First-principles data

the Mo4SiB4 (001) surface (space group #115) was studied in RPBE (remark: on (001), nearest to Si), where its E_a(O2(g) dissociative adsorption, RPBE) equals 0.03 eV and its RPBE energy of O2 fragments coadsorbed on neighboring sites equals -5.04 eV.

Within RPBE, the NiPd (0001) surface (space group #166) (remark: on (0001), next to Pd) is found to have an E_a(O2(g) dissociative adsorption, RPBE) of 1.05 eV, an E_TS for O2 dissociation in RPBE of 1.05 eV and a RPBE energy of O2 fragments coadsorbed on neighboring sites of -0.29 eV.